Simulation summary

Compound, Case, Functional, Remark, Result
"fluorinated monoclinic HfO2(001), with 7.6 bridging F per nm²", "O atom (bonded to H and C; donating an H bond to O) of intact adsorbed acetylacetone (enol), coverage 0.95 per nm²", r2SCAN on r2SCAN+rVV10 geometries, "one of several forms of this termination; the surface is metastable, as it has a lower form", "ground-state q_Bader(O) -1.21 e; Bader charge on O in the core-hole state, including the charge of the hole -0.78 e; screening electrons gained by the adsorbate with the core hole (Bader count, which overstates charge transfer) 0.09"
"OH-terminated a-SiO2, reconstructed, with 0.7 Cl/nm² substituted for OH", "recoil ejection of Cl from the surface, T = 0 K, cell area A = 1.45 nm², E_recoil = 6.207 eV, outward and ⊥ surface, Cl bound to 1 surface Si, height −0.81 Å relative to the topmost atom, single trajectory", r2SCAN molecular dynamics, a learned potential made the glass, sphere-integrated magnetic moment on the Cl after 10.3 fs 0.00 Bohr magnetons; sphere-integrated magnetic moment on the Cl after 19.3 fs 0.00 Bohr magnetons; sphere-integrated magnetic moment on the Cl after 32.8 fs 0.00 Bohr magnetons; sphere-integrated magnetic moment on the Cl after 49.3 fs 0.40 Bohr magnetons; sphere-integrated magnetic moment on the Cl after 73.3 fs 0.46 Bohr magnetons; sphere-integrated magnetic moment on the Cl after 104.8 fs 0.53 Bohr magnetons